According to PBEsol+D3, Al<sub>2</sub>Cd<sub>2</sub>Se<sub>3</sub>Te<sub>2</sub> (space group P-3m1, trigonal) (ε<sub>biax</sub> = +3% in the (0001) plane, all other strains zero) has a theoretical lowest direct band-gap energy E<sub>dir</sub> of 1.133 eV.
At the BEEF-vdW level, Se<sub>10</sub>Sn<sub>4</sub>W (space group R3m, rhombohedral) shows an electronic DOS in a window of about ±0.4 eV centered on the Fermi energy of 0.296 states/eV per atom.
According to PET-MAD-S 1.6 (machine-learned potential), Na2MgHgF6 (space group R3) (R3 order with 46% unlike pairs) has an E<sub>rel</sub> (reference: R3 ordering, 100% unlike pairs) of 8.949 meV per atom.
According to DFT-r2SCAN, Li<sub>2</sub>Na<sub>2</sub>O<sub>2</sub>S<sub>2</sub>Ti (space group C2/m, monoclinic) (under an applied pressure of 4 GPa) has a median optical excitation energy of 4.792 eV.
According to GLLB-SC, Ca<sub>2</sub>N<sub>4</sub>TiZr (space group P4mm, tetragonal) has a theoretical E<sub>gap</sub> of 2.40 eV.
According to SCAN+rVV10, AuCl<sub>4</sub>Na (space group C2/c, monoclinic) has an electron effective mass of 1.38 m0.
At the DFT-r2SCAN level, Co<sub>2</sub>Mo<sub>3</sub>V<sub>4</sub> (space group P-3m1, trigonal) (under an applied pressure of 8 GPa) shows a theoretical E<sub>gap</sub> of 0.00 eV.
At the DFT-PBEsol level, AsCdGe<sub>2</sub>P<sub>3</sub>Zn (space group P1, triclinic) shows an absorption edge at α = 10 μm⁻¹ of 1.605 eV, an optical reflectivity at a wavelength of 589 nm of 42.38 %, an index of refraction n for 589 nm light of 4.184, a k (589 nm) of 1.474, an index of refraction n for 193 nm light of 1.314 and a k (193 nm) of 2.555.